Computed values

- Pb8SeS5Te2 (Fmm2): PET-OMat-S (machine-learned potential) (remark: doubtful: the cell's symmetry or starting geometry may have kept it from a lower structure) ΔE_mix vs. Fmmm Pb4Se3Te and Fmmm Pb4S3Te 4.092 meV/atom